Simulation summary

With r2SCAN+rVV10, we obtain for tetragonal cuprous sulfide (Cu₂S) in P4₃2₁2 a bulk modulus K of 108 GPa.
Calculations on the (0001) facet of rhombohedral magnesium hafnate (MgHfO₃) in R3̄ (against: TiO2) with band alignment (HSE06, as a correction to r2SCAN+rVV10) (remark: about 1.5 eV more on a face of like energy) yield a HSE06 hole injection barrier from rutile TiO₂ of -1.61 eV and a lowest energy barrier for charge injection from rutile-phase TiO₂ with the HSE06 hybrid functional of -1.61 eV.
Calculations on CaMn2F6 in P42/mnm with r2SCAN+rVV10 yield a bulk modulus K of 82 GPa.
With r2SCAN+D4, we obtain for orthorhombic silicon(II) sulfide (SiS) in Cmcm an energy per unit area required to peel a layer from the bulk of 33.0 meV/Å^2, a monolayer ionization potential of 4.414 eV, a total magnetic moment per area of an isolated single layer of 0 μB per nm², a calculated difference between the minimum direct gap and the fundamental band gap of the freestanding monolayer of 0.00 eV and a calculated bandgap difference ΔE_g (isolated layer minus bulk crystal) of 0.98 eV.
With r2SCAN, we obtain for an orthorhombic CeAuZn(210) slab in Pnma a ΔE_ads of undissociated H₂O at the r²SCAN level of -0.83 eV.
Calculations on a cubic YIrSi(520) slab in P2₁3 with r2SCAN yield a surface energy γ of 1.74 J/m².
With r2SCAN, we obtain for monoclinic Al₂Se₂S in Cc a ΔE_f of -1.08 eV atom⁻¹.
With r2SCAN+rVV10, we obtain for CuAlP2Se6 in P312 a net spin moment of 0.00 μB per atom.
With r2SCAN+rVV10, we obtain for Cs4SCl2 in I41/amd a calculated band gap of 2.14 eV.
With r2SCAN+rVV10, we obtain for the (10-1) surface of Bi5S7 in C2/m (remark: perhaps lowered by a distortion) a surface energy γ of 0.40 J/m².
Calculations on the (211) surface of HfZr2Si2 in P4/mbm with r2SCAN (remark: on (211), next to Hf and Zr) yield an energy barrier for CH₄ dissociation from the molecularly adsorbed state (r²SCAN) of 0.50 eV, a ΔE‡_diss from CH₄(g) (r²SCAN) of 0.01 eV, an E_ads(dissociated CH₄, adjacent fragments, r2SCAN) of -1.22 eV and an E_TS for CH₄ dissociation in r2SCAN of 0.01 eV.
With PBEsol, we obtain for dilute-limit Rh incorporation in hexagonal Ti₄AlC₃ in P6₃/mmc an E_sol(Rh_Al) of 0.22 eV, an E_sol(Rh_Al) at the solubility limit of 2.04 eV and a Rh_Al defect relaxation volume ΔV_rel of -3.4 Å³.